Calculated properties

Hf3ZrO8 (I-42m), (100) in-plane biaxial strain of +3% by HSE06@PBE -> calculated minimum direct band gap 6.251 eV
InSbOF5 (C2/m), shear strain of +6.75% between the [001] and [010] directions by HSE06@PBE -> calculated minimum direct band gap 1.816 eV
cubic perovskite lanthanum aluminate, (001) in-plane biaxial strain of +1% by GW (G0W0 from PBE) -> calculated minimum direct band gap 4.632 eV [observed: unstrained LaAlO3 (perovskite, R-3c): band gap = 5.6 eV]
ZnGaAlSe4 (I-4), at 2 GPa by HSE06@PBE -> calculated minimum direct band gap 3.017 eV
cubic lithium bismuthide by GGA-PBEsol -> calculated minimum direct band gap 1.115 eV
Zn4Te2SSe (Amm2), under an applied pressure of 2 GPa by PBE+D4+SOC -> calculated minimum direct band gap 0.783 eV
Li6CdCl8 (Fm-3m) by HSEsol -> calculated minimum direct band gap 5.517 eV
Cd4HgS5 (I-4) by GGA-PBE -> calculated minimum direct band gap 0.808 eV